Within DFT (PBEsol), hydrogen atoms inserted at random interstitial positions in scandium trialuminide [Pm-3m] (c = 12.0/100 per lattice site, initialized at the position found in a DFT site search) (remark: the interstitials may not be on their most stable site) is found to have a shortest H–H distance of 2.00 Å, a shortest H–Sc distance of 1.92 Å, a shortest H–Al distance of 1.79 Å, a shortest Sc–Sc distance of 3.86 Å, a shortest Sc–Al distance of 2.74 Å and a shortest Al–Al distance of 2.60 Å.
Within DFT (PBEsol), randomly distributed H_C substitutional defects in tantalum carbide [Fm-3m] (defect-to-lattice-site ratio 5.8:100, corresponding to 12% of the carbon positions) is found to have a shortest H–H distance of 2.84 Å, a shortest H–C distance of 2.98 Å, a shortest H–Ta distance of 2.02 Å, a shortest C–C distance of 3.09 Å, a shortest C–Ta distance of 2.13 Å and a shortest Ta–Ta distance of 3.03 Å.